When Co5Ag2Cu in No. 156 (ε_biax = -1.5% in the (0001) plane) is calculated with PBEsol, the magnetic moment per atom is 0.99 μ_B/atom.

When Na4CuMnF8 in No. 123 is calculated with PBE+U, the magnetic moment per atom is 0.42 μ_B/atom.

When MnFeP2S6 in No. 5 (+2.25% [010] uniaxial strain, lateral dimensions fixed) is calculated with rev-vdW-DF2, the magnetic moment per atom is 0.81 μ_B/atom.

When CrNbF6 in No. 139 (ε_biax = +3% in the (001) plane) is calculated with PBE+U, the magnetic moment per atom is 0.38 μ_B/atom.